DFT results

Task: estimate the r²SCAN result for rhombohedral Cu$_{2}$O$_{12}$S$_{3}$ in R$\bar{3}$, rhombohedral.
Answer: m*$_{DOS}$ (electrons) 7.8 m₀, effective density of states in the conduction band at 300 K 5.5e+20 cm⁻³, splitting between the lowest CB and the next like-spin CB 0.00 eV, valence-band hole effective mass 7.0 m₀, hole density-of-states effective mass 4.0 m₀ and effective valence band density of states (300 K) 2e+20 cm⁻³